Simulation summary

With DFT-LDA, we obtain for the (100) surface of Cd4HgO5 [C2/m] (9.6 Å film) a density of electronic states g(E) within roughly 0.2 eV on either side of the Fermi level of 0.299 states/eV per atom. Calculations on FeNiRh$_4$S$_8$ [F$\bar{4}$3m] with HSE (remark: doubtful) yield a calculated bandgap of 0.63 eV. With PET-OMat-S (machine-learned potential), we obtain for inverse Heusler Fe$_2$CoAl a compression modulus of 186 GPa. With BEEF-vdW, we obtain for Zr$_3$Ir$_2$NiZnAl$_2$(0 1 0) [Amm2] (slab thickness = 18.3 Å) a density of electronic states g(E) within roughly 0.2 eV on either side of the Fermi level of 0.696 states/eV per atom.